Computed values

## CdHg5Se2Te4 (Cm), point defect Vac_Se× (next to 4 Hg), pure-element reservoirs, 36-atom supercell
r²SCAN results
remark: doubtful: it includes the strain energy of another functional's geometry
formation energy: 1.14 eV

## Ca3PBr2Cl (P4/mmm)
PBEsol results
bulk modulus: 41 GPa